Relaxed structures from a DFT study of these cases, among others:
- the reaction HF(g) → HF(surface, split or whole) on hydroxylated bixbyite In2O3(111), with 3.4 bridging OH per nm², after adsorbing 0.6 HF per nm²
- the removal of one surface atom as H2O(g) on hydroxylated bixbyite In2O3(111), with 3.4 bridging OH per nm², after adsorbing 0.6 HF per nm²
- the reaction HF(g) → HF(surface, split or whole) on hydroxylated bixbyite In2O3(111), with 3.4 bridging OH per nm², after adsorbing 1.1 HF per nm²
- the removal of one surface atom as H2O(g) on hydroxylated bixbyite In2O3(111), with 3.4 bridging OH per nm², after adsorbing 1.1 HF per nm²
- the reaction HF(g) → HF(surface, split or whole) on hydroxylated bixbyite In2O3(111), with 3.4 bridging OH per nm², after adsorbing 2.3 HF per nm²
- the removal of one surface atom as InF3(g) on hydroxylated bixbyite In2O3(111), with 3.4 bridging OH per nm², after adsorbing 2.3 HF per nm²
- the removal of one surface atom as H2O(g) on hydroxylated bixbyite In2O3(111), with 3.4 bridging OH per nm², after adsorbing 2.3 HF per nm²
- the reaction HF(g) → HF(surface, split or whole) on hydroxylated bixbyite In2O3(111), with 3.4 bridging OH per nm², after adsorbing 3.4 HF per nm²

They can include metastable forms and reference structures, such as a clean host or a free molecule. Learned potentials proposed many of the starting structures, and made any amorphous part.

The surface at one coverage (FH13In48O78), relaxed in r2SCAN+rVV10 with the first 49 atoms held:
140
Lattice="14.3236 0 0 -7.1618 12.4046 0 0 0 30" pbc="T T F"
H 4.276 0.312 2.001
H 11.913 3.546 2
H 5.291 8.563 2
H 0.086 6.326 2.257
H -1.729 9.163 2.256
H 1.632 9.319 2.257
O 4.125 0.157 2.938
O 12.12 3.493 2.937
O 5.232 8.755 2.94
O -0.043 6.332 3.211
O 1.694 9.202 3.21
O -1.659 9.272 3.21
O 3.449 5.996 3.622
O -3.697 6.417 3.621
O 0.241 12.394 3.621
O 8.838 3.029 3.812
O 5.363 3.233 3.812
O 7.277 6.14 3.812
O 10.528 0.131 3.859
O 2.008 3.218 3.858
O 8.942 9.053 3.859
In -1.904 5.331 4.169
In 3.492 8.091 4.17
In -1.595 11.385 4.169
In 3.666 1.933 4.328
In 7.031 1.986 4.265
In 10.812 2.209 4.328
In 9.084 5.096 4.264
In 5.364 5.319 4.264
In 7 8.26 4.328
In -0.003 8.269 4.389
In 1.7 5.216 4.525
In -3.497 8.32 4.525
In 1.79 11.269 4.525
In 0.347 2.245 4.673
In -5.394 10.978 4.673
In 5.04 11.583 4.672
O 1.87 0.644 4.817
O 12.826 1.298 4.816
O 6.782 10.46 4.818
O -0.257 4.351 5.133
O 3.517 10.007 5.134
O -3.268 10.448 5.133
O 5.279 0.783 5.196
O 11.002 4.181 5.196
O 5.197 7.437 5.195
O -1.653 7.294 5.305
O 1.667 7.327 5.305
O -0.021 10.185 5.306
O 7.321 2.251 6.322
O 5.43 4.95 6.328
O 8.722 5.221 6.325
O 10.548 1.854 6.528
O 3.478 2.332 6.512
O 7.441 8.221 6.532
O 1.954 4.892 6.677
O -3.91 8.273 6.685
O 1.968 11.641 6.709
O -5.555 11.128 6.837
O 0.276 2.014 6.855
O 5.244 11.634 6.857
In 2.06 0.862 7.164
In 5.422 1.28 7.206
In 12.517 1.335 7.193
In 10.524 4.054 7.212
In 5.558 7.061 7.206
In 6.891 10.198 7.168
In 0.007 4.15 7.304
In 7.151 4.142 7.341
In -3.579 10.328 7.305
In 3.558 10.298 7.317
In -2.053 7.399 7.449
In 8.767 1.205 7.47
In 3.807 4.189 7.46
In 1.794 6.928 7.455
In 8.901 6.992 7.467
In 0.257 10.497 7.465
O -0.28 6.282 7.767
O 1.881 9.011 7.8
O -1.614 9.525 7.763
O -3.238 12.366 7.932
O -1.918 3.371 7.983
O 5.199 9.025 7.96
O 6.919 0.094 8.143
O 10.848 5.936 8.135
O 3.766 6.402 8.169
O 5.599 3.046 8.367
O 8.88 3.362 8.357
O 6.993 6.032 8.37
O 1.669 0.915 9.263
O 7.174 10.558 9.314
O 12.472 0.913 9.351
O 3.274 3.955 9.448
O 0.338 4.053 9.432
O 9.185 0.965 9.504
O 9.014 7.475 9.478
O -3.888 10.178 9.476
O 3.575 10.544 9.52
O 0.316 10.262 9.726
O 1.532 6.981 9.837
O -1.852 7.618 9.819
In -0.341 6.047 9.952
In 2.008 9.077 10.03
In -1.782 9.693 9.953
In -1.512 3.027 10.131
In 5.43 9.483 10.073
In -3.698 12.325 10.103
In 7.317 0.006 10.348
In -0.028 0.088 10.271
In 3.451 5.899 10.299
In 10.659 6.335 10.323
In 8.83 2.991 10.404
In 5.168 3.11 10.44
In 7.254 6.289 10.44
In 10.779 0.055 10.472
In 1.808 2.849 10.524
In 8.76 9.306 10.474
O -2.008 5.014 10.757
O 3.944 8.001 10.807
O -1.808 11.614 10.772
O 6.996 2.102 10.883
O 8.934 5.042 10.907
O 5.449 5.191 10.86
O 6.907 8.315 11.022
O 3.643 1.795 11.068
O 10.841 2.357 11.187
O -0.019 1.964 11.26
O -5.508 11.385 11.406
O 5.402 11.418 11.416
O 2.186 4.745 11.699
O -4.11 8.104 11.689
H 3.689 8.222 11.719
O 1.892 12.04 11.724
H 10.952 2.643 12.103
F 2.064 9.347 12.076
H 1.897 11.14 12.102
H 5.458 11.319 12.373
H -5.414 11.522 12.355
H -4.145 8.013 12.645
H 2.315 4.752 12.651

The surface at one coverage (F2H14In48O78), relaxed in r2SCAN+rVV10 with the first 49 atoms held:
142
Lattice="14.3236 0 0 -7.1618 12.4046 0 0 0 30" pbc="T T F"
H 4.276 0.312 2.001
H 11.913 3.546 2
H 5.291 8.563 2
H 0.086 6.326 2.257
H -1.729 9.163 2.256
H 1.632 9.319 2.257
O 4.125 0.157 2.938
O 12.12 3.493 2.937
O 5.232 8.755 2.94
O -0.043 6.332 3.211
O 1.694 9.202 3.21
O -1.659 9.272 3.21
O 3.449 5.996 3.622
O -3.697 6.417 3.621
O 0.241 12.394 3.621
O 8.838 3.029 3.812
O 5.363 3.233 3.812
O 7.277 6.14 3.812
O 10.528 0.131 3.859
O 2.008 3.218 3.858
O 8.942 9.053 3.859
In -1.904 5.331 4.169
In 3.492 8.091 4.17
In -1.595 11.385 4.169
In 3.666 1.933 4.328
In 7.031 1.986 4.265
In 10.812 2.209 4.328
In 9.084 5.096 4.264
In 5.364 5.319 4.264
In 7 8.26 4.328
In -0.003 8.269 4.389
In 1.7 5.216 4.525
In -3.497 8.32 4.525
In 1.79 11.269 4.525
In 0.347 2.245 4.673
In -5.394 10.978 4.673
In 5.04 11.583 4.672
O 1.87 0.644 4.817
O 12.826 1.298 4.816
O 6.782 10.46 4.818
O -0.257 4.351 5.133
O 3.517 10.007 5.134
O -3.268 10.448 5.133
O 5.279 0.783 5.196
O 11.002 4.181 5.196
O 5.197 7.437 5.195
O -1.653 7.294 5.305
O 1.667 7.327 5.305
O -0.021 10.185 5.306
O 7.287 2.25 6.339
O 5.418 4.932 6.333
O 8.724 5.216 6.327
O 10.552 1.852 6.538
O 7.447 8.215 6.508
O 3.48 2.351 6.56
O 1.94 4.88 6.729
O -3.9 8.25 6.674
O 1.946 11.666 6.678
O -5.554 11.137 6.843
O 5.255 11.65 6.825
O 0.291 2.044 6.856
In 6.875 10.182 7.148
In 2.056 0.867 7.165
In 5.389 1.274 7.218
In 12.543 1.334 7.169
In 10.491 4.048 7.209
In 5.572 7.067 7.198
In 7.144 4.145 7.346
In -0.017 4.165 7.326
In -3.566 10.305 7.298
In 3.571 10.349 7.294
In 0.267 10.491 7.448
In 8.749 1.205 7.468
In 1.804 6.939 7.468
In 8.89 7.001 7.46
In -2.056 7.372 7.453
In 3.796 4.216 7.556
O 1.898 9.046 7.743
O -0.294 6.255 7.802
O -1.577 9.49 7.758
O 5.165 9.024 7.917
O -1.94 3.39 7.974
O -3.281 12.357 7.97
O 6.862 0.055 8.134
O 3.804 6.372 8.15
O 10.828 5.923 8.169
O 5.549 3.066 8.388
O 8.864 3.334 8.368
O 7.004 6.032 8.371
O 7.13 10.484 9.243
O 12.691 0.891 9.294
O 1.689 1.054 9.301
O 8.971 7.572 9.449
O -3.813 10.047 9.421
O 3.594 10.712 9.435
O 9.108 0.867 9.48
O 0.213 4.026 9.556
O 3.308 4.092 9.689
O 1.594 7.025 9.705
O -1.873 7.565 9.816
O 0.362 10.206 9.783
In 2.127 9.141 9.933
In -1.74 9.645 9.946
In -0.276 6.127 10.021
In -1.664 2.94 10.085
In 5.379 9.474 10.084
In -3.769 12.138 10.118
In 7.301 0.005 10.326
In 3.607 6.199 10.341
In 10.571 6.448 10.3
In -7.099 12.34 10.274
In 1.789 2.862 10.418
In 8.973 2.972 10.44
In 5.328 3.276 10.448
In 7.311 6.372 10.444
In 10.832 0.171 10.457
In 8.736 9.392 10.527
O -2.142 4.993 10.841
O 3.816 8.26 10.771
O -1.802 11.58 10.764
O 7.055 2.154 10.903
O 8.964 5.08 10.864
O 5.524 5.31 10.891
O 3.856 1.733 11.037
O 10.897 2.269 11.014
O 6.903 8.347 11.052
O -5.449 11.408 11.25
O -0.091 1.9 11.351
O 5.432 11.442 11.39
O -4.13 8.112 11.696
O 1.903 11.895 11.666
H -1.907 5.064 11.779
H 3.829 1.637 11.998
F 0.032 6.186 12.057
H 1.651 6.08 12.248
H 0.025 2.026 12.301
O 2.596 5.776 12.258
H 5.513 11.294 12.339
F 2.047 3.285 12.418
H 2.5 4.809 12.459
H 1.848 11.886 12.625
H -4.123 8.032 12.653

The surface at one coverage (F4H16In48O78), relaxed in r2SCAN+rVV10 with the first 49 atoms held:
146
Lattice="14.3236 0 0 -7.1618 12.4046 0 0 0 30" pbc="T T F"
H 4.276 0.312 2.001
H 11.913 3.546 2
H 5.291 8.563 2
H 0.086 6.326 2.257
H -1.729 9.163 2.256
H 1.632 9.319 2.257
O 4.125 0.157 2.938
O 12.12 3.493 2.937
O 5.232 8.755 2.94
O -0.043 6.332 3.211
O 1.694 9.202 3.21
O -1.659 9.272 3.21
O 3.449 5.996 3.622
O -3.697 6.417 3.621
O 0.241 12.394 3.621
O 8.838 3.029 3.812
O 5.363 3.233 3.812
O 7.277 6.14 3.812
O 10.528 0.131 3.859
O 2.008 3.218 3.858
O 8.942 9.053 3.859
In -1.904 5.331 4.169
In 3.492 8.091 4.17
In -1.595 11.385 4.169
In 3.666 1.933 4.328
In 7.031 1.986 4.265
In 10.812 2.209 4.328
In 9.084 5.096 4.264
In 5.364 5.319 4.264
In 7 8.26 4.328
In -0.003 8.269 4.389
In 1.7 5.216 4.525
In -3.497 8.32 4.525
In 1.79 11.269 4.525
In 0.347 2.245 4.673
In -5.394 10.978 4.673
In 5.04 11.583 4.672
O 1.87 0.644 4.817
O 12.826 1.298 4.816
O 6.782 10.46 4.818
O -0.257 4.351 5.133
O 3.517 10.007 5.134
O -3.268 10.448 5.133
O 5.279 0.783 5.196
O 11.002 4.181 5.196
O 5.197 7.437 5.195
O -1.653 7.294 5.305
O 1.667 7.327 5.305
O -0.021 10.185 5.306
O 7.312 2.235 6.34
O 5.43 4.935 6.327
O 8.731 5.196 6.335
O 3.477 2.357 6.539
O 7.443 8.208 6.51
O 10.546 1.839 6.568
O 1.954 4.899 6.721
O -3.912 8.232 6.66
O 1.944 11.666 6.704
O 0.302 2.049 6.848
O -5.557 11.141 6.826
O 5.238 11.64 6.833
In 6.877 10.183 7.128
In 2.058 0.868 7.153
In 5.385 1.289 7.204
In 12.554 1.339 7.153
In 10.49 4.027 7.214
In 5.59 7.062 7.194
In 7.154 4.122 7.341
In 0.002 4.181 7.317
In -3.578 10.298 7.28
In 3.554 10.338 7.323
In -2.058 7.368 7.45
In 3.804 4.213 7.523
In 1.815 6.962 7.463
In 8.895 6.987 7.462
In 0.246 10.504 7.455
In 8.752 1.183 7.563
O -1.603 9.486 7.719
O -0.273 6.275 7.807
O 1.896 9.049 7.775
O -1.912 3.405 7.935
O 5.165 9.016 7.945
O -3.286 12.36 7.944
O 6.854 0.109 8.132
O 10.83 5.908 8.171
O 3.821 6.378 8.151
O 5.541 3.076 8.374
O 8.865 3.277 8.386
O 7.011 6.011 8.366
O 7.185 10.505 9.197
O 12.746 0.908 9.269
O 1.702 1.076 9.292
O -3.845 10.035 9.379
O 0.244 4.05 9.541
O 8.969 7.557 9.451
O 3.584 10.649 9.515
O 9.081 0.752 9.646
O 3.297 4.056 9.648
O 1.647 7.039 9.706
O 0.274 10.279 9.667
O -1.866 7.572 9.795
In -1.777 9.649 9.922
In -1.619 3 10.044
In -0.253 6.16 10.021
In 2.019 9.171 10.011
In 5.446 9.544 10.053
In -3.802 12.142 10.085
In 7.145 0.038 10.329
In 3.573 6.099 10.287
In 10.576 6.442 10.303
In -7.053 12.353 10.272
In 10.971 0.219 10.43
In 5.315 3.279 10.437
In 7.305 6.37 10.435
In 1.79 2.861 10.452
In 8.971 2.975 10.469
In 8.749 9.387 10.521
O -1.905 11.569 10.749
O -2.111 5.039 10.844
O 7.034 2.188 10.883
O 10.93 2.362 10.866
O 8.951 5.086 10.862
O 5.501 5.316 10.871
O 3.927 8.184 10.851
O 3.849 1.746 11.04
O 6.894 8.354 11.026
O -5.433 11.401 11.245
O -0.071 1.924 11.348
O 5.58 11.399 11.321
O -4.115 8.122 11.676
H -1.867 5.102 11.78
H 3.788 8.259 11.808
H 3.898 1.592 11.993
F 0.082 6.133 12.042
F 1.641 9.294 12.013
H 1.688 6.171 12.247
H 0.917 10.775 12.244
H -0.02 2.027 12.306
O 2.639 5.872 12.261
H 5.415 11.378 12.271
O 0.781 11.757 12.254
F 2.082 3.396 12.41
H 1.718 12.071 12.418
F 3.232 12.277 12.373
H 2.536 4.909 12.489
H -4.062 8.077 12.634

The surface at one coverage (F6H18In48O78), relaxed in r2SCAN+rVV10 with the first 49 atoms held:
150
Lattice="14.3236 0 0 -7.1618 12.4046 0 0 0 30" pbc="T T F"
H 4.276 0.312 2.001
H 11.913 3.546 2
H 5.291 8.563 2
H 0.086 6.326 2.257
H -1.729 9.163 2.256
H 1.632 9.319 2.257
O 4.125 0.157 2.938
O 12.12 3.493 2.937
O 5.232 8.755 2.94
O -0.043 6.332 3.211
O 1.694 9.202 3.21
O -1.659 9.272 3.21
O 3.449 5.996 3.622
O -3.697 6.417 3.621
O 0.241 12.394 3.621
O 8.838 3.029 3.812
O 5.363 3.233 3.812
O 7.277 6.14 3.812
O 10.528 0.131 3.859
O 2.008 3.218 3.858
O 8.942 9.053 3.859
In -1.904 5.331 4.169
In 3.492 8.091 4.17
In -1.595 11.385 4.169
In 3.666 1.933 4.328
In 7.031 1.986 4.265
In 10.812 2.209 4.328
In 9.084 5.096 4.264
In 5.364 5.319 4.264
In 7 8.26 4.328
In -0.003 8.269 4.389
In 1.7 5.216 4.525
In -3.497 8.32 4.525
In 1.79 11.269 4.525
In 0.347 2.245 4.673
In -5.394 10.978 4.673
In 5.04 11.583 4.672
O 1.87 0.644 4.817
O 12.826 1.298 4.816
O 6.782 10.46 4.818
O -0.257 4.351 5.133
O 3.517 10.007 5.134
O -3.268 10.448 5.133
O 5.279 0.783 5.196
O 11.002 4.181 5.196
O 5.197 7.437 5.195
O -1.653 7.294 5.305
O 1.667 7.327 5.305
O -0.021 10.185 5.306
O 7.305 2.243 6.334
O 5.449 4.954 6.334
O 8.725 5.205 6.334
O 10.538 1.83 6.54
O 3.474 2.36 6.54
O 7.465 8.212 6.54
O 1.976 4.903 6.697
O -3.907 8.238 6.698
O 1.923 11.666 6.698
O 0.3 2.041 6.834
O -5.547 11.121 6.835
O 5.24 11.645 6.834
In 2.054 0.861 7.125
In 12.546 1.349 7.124
In 6.877 10.192 7.125
In 5.386 1.324 7.197
In 10.479 4.003 7.197
In 5.612 7.074 7.197
In 0.027 4.167 7.318
In -3.569 10.294 7.318
In 3.535 10.345 7.318
In 7.159 4.134 7.356
In 8.746 1.188 7.526
In 3.815 4.233 7.526
In 1.826 6.962 7.459
In 8.918 6.981 7.526
In -2.049 7.339 7.459
In 0.215 10.506 7.459
O -0.249 6.252 7.774
O 1.866 9.064 7.774
O -1.626 9.49 7.775
O -1.914 3.395 7.922
O 5.174 9.051 7.922
O -3.268 12.361 7.922
O 6.832 0.114 8.144
O 10.804 5.86 8.144
O 3.841 6.427 8.144
O 5.549 3.098 8.375
O 8.862 3.257 8.375
O 7.067 6.046 8.375
O 12.673 0.896 9.233
O 1.599 0.978 9.234
O 7.206 10.528 9.234
O 0.272 3.997 9.511
O -3.839 10.167 9.511
O 3.559 10.642 9.51
O 9.123 0.74 9.586
O 3.238 4.13 9.586
O 9.117 7.532 9.586
O 1.643 7.046 9.682
O -1.884 7.455 9.683
O 0.233 10.305 9.684
In -1.607 2.977 10.032
In -0.222 6.106 10.008
In 1.979 9.159 10.007
In -1.765 9.54 10.008
In 5.382 9.526 10.032
In -3.783 12.304 10.032
In 14.321 -0.001 10.219
In 7.251 0.056 10.294
In 3.582 6.093 10.294
In 10.644 6.253 10.294
In 10.956 0.209 10.439
In 1.863 2.809 10.441
In 8.659 9.384 10.441
In 8.964 2.946 10.462
In 5.228 3.165 10.462
In 7.286 6.291 10.462
O 3.73 1.766 10.86
O 7.044 2.145 10.851
O 10.925 2.348 10.86
O -2.026 4.945 10.859
O 8.94 5.028 10.851
O 5.494 5.228 10.851
O 3.887 8.179 10.859
O 6.823 8.287 10.86
O -1.869 11.683 10.86
O -0.095 1.89 11.32
O 5.567 11.378 11.319
O -5.481 11.537 11.32
H -1.862 5.046 11.81
H 3.71 8.274 11.808
H -1.864 11.489 11.81
F 0.086 6.248 12.014
F -1.797 9.204 12.014
F 1.708 9.355 12.014
H 1.694 6.249 12.237
H -2.6 7.804 12.239
H 0.897 10.75 12.239
H -0.003 2.06 12.266
O 2.627 5.898 12.257
O -3.372 7.175 12.258
H -5.38 11.373 12.267
H 5.365 11.376 12.264
O 0.738 11.734 12.258
F 1.855 3.503 12.37
F -5.057 9.041 12.369
F 3.199 12.258 12.369
H 2.448 4.936 12.463
H -4.114 7.815 12.46
H 1.663 12.056 12.461

The surface at one coverage (F8H20In48O78), relaxed in r2SCAN+rVV10 with the first 49 atoms held:
154
Lattice="14.3236 0 0 -7.1618 12.4046 0 0 0 30" pbc="T T F"
H 4.276 0.312 2.001
H 11.913 3.546 2
H 5.291 8.563 2
H 0.086 6.326 2.257
H -1.729 9.163 2.256
H 1.632 9.319 2.257
O 4.125 0.157 2.938
O 12.12 3.493 2.937
O 5.232 8.755 2.94
O -0.043 6.332 3.211
O 1.694 9.202 3.21
O -1.659 9.272 3.21
O 3.449 5.996 3.622
O -3.697 6.417 3.621
O 0.241 12.394 3.621
O 8.838 3.029 3.812
O 5.363 3.233 3.812
O 7.277 6.14 3.812
O 10.528 0.131 3.859
O 2.008 3.218 3.858
O 8.942 9.053 3.859
In -1.904 5.331 4.169
In 3.492 8.091 4.17
In -1.595 11.385 4.169
In 3.666 1.933 4.328
In 7.031 1.986 4.265
In 10.812 2.209 4.328
In 9.084 5.096 4.264
In 5.364 5.319 4.264
In 7 8.26 4.328
In -0.003 8.269 4.389
In 1.7 5.216 4.525
In -3.497 8.32 4.525
In 1.79 11.269 4.525
In 0.347 2.245 4.673
In -5.394 10.978 4.673
In 5.04 11.583 4.672
O 1.87 0.644 4.817
O 12.826 1.298 4.816
O 6.782 10.46 4.818
O -0.257 4.351 5.133
O 3.517 10.007 5.134
O -3.268 10.448 5.133
O 5.279 0.783 5.196
O 11.002 4.181 5.196
O 5.197 7.437 5.195
O -1.653 7.294 5.305
O 1.667 7.327 5.305
O -0.021 10.185 5.306
O 7.285 2.253 6.343
O 5.463 4.967 6.333
O 8.704 5.213 6.333
O 10.526 1.803 6.538
O 3.492 2.372 6.545
O 7.464 8.228 6.551
O 1.962 4.905 6.681
O -3.914 8.234 6.692
O 1.915 11.645 6.709
O -5.532 11.144 6.833
O 5.23 11.632 6.821
O 0.314 2.027 6.861
In 12.549 1.334 7.144
In 6.897 10.224 7.134
In 2.078 0.874 7.181
In 5.4 1.371 7.205
In 10.469 3.976 7.19
In 5.636 7.092 7.199
In -0.014 4.195 7.301
In -3.519 10.294 7.276
In 3.527 10.33 7.311
In 7.162 4.165 7.376
In -2.064 7.31 7.444
In 8.724 1.167 7.519
In 3.806 4.246 7.496
In 1.804 6.954 7.45
In 8.906 6.99 7.546
In 0.208 10.442 7.454
O -0.24 6.306 7.813
O 1.872 9.039 7.815
O -1.942 3.369 7.945
O -1.61 9.424 7.854
O -3.212 12.358 7.85
O 5.188 9.068 7.954
O 6.832 0.068 8.091
O 10.752 5.85 8.098
O 3.836 6.438 8.075
O 8.852 3.21 8.349
O 5.569 3.174 8.419
O 7.075 6.086 8.436
O 12.677 0.828 9.224
O 7.228 10.572 9.24
O 1.878 1.026 9.389
O 0.244 4.081 9.391
O -3.847 10.214 9.38
O 3.497 10.715 9.48
O 3.216 4.13 9.564
O 8.955 0.817 9.692
O 1.71 7.002 9.728
O -2.015 7.323 9.653
O 9.061 7.542 9.662
O 0.245 10.275 9.687
In 5.372 9.727 9.989
In -3.616 12.231 9.973
F 5.203 1.201 10.14
In -1.513 2.913 10.073
In -0.18 6.135 10.13
In 1.929 9.117 10.073
In 3.634 6.167 10.196
In -1.763 9.301 10.157
In -0.054 12.296 10.204
In 0.099 0.093 10.318
In 10.657 6.173 10.261
In 10.907 0.223 10.426
In 9.05 2.921 10.425
In 8.828 9.443 10.43
In 5.126 3.371 10.496
In 1.686 3.047 10.589
In 7.397 6.242 10.572
O 9.049 4.941 10.678
O 5.494 5.409 10.836
O 3.986 8.249 10.755
O 10.973 2.289 10.904
O -1.927 4.927 10.935
O 6.841 8.495 10.997
O -1.831 11.239 11.004
O 7.078 2.817 11.241
O 0.008 1.978 11.252
F -0.224 8.084 11.265
O 5.469 11.49 11.344
F -3.52 9.05 11.634
O -5.915 11.15 11.588
F 0.88 4.976 11.729
H 3.789 8.353 11.7
O 3.477 2.869 11.824
H 7.05 2.08 11.88
H -1.978 4.877 11.9
H 6.804 8.309 11.949
H -2.053 11.367 11.937
F 3.295 0.238 12.004
F 2.197 9.638 12.057
H -5.199 11.574 12.099
F 7.447 0.395 12.177
H 3.514 1.969 12.202
H 2.14 5.609 12.331
H 2.595 11.064 12.32
H 5.512 11.4 12.303
O 2.8 12.049 12.342
O 3.071 5.974 12.367
O -3.789 6.655 12.442
H -3.608 7.623 12.442
H 9.073 0.049 12.457
F 7.936 6.781 12.526
H 9.558 6.585 12.627
H 3.618 5.279 12.757
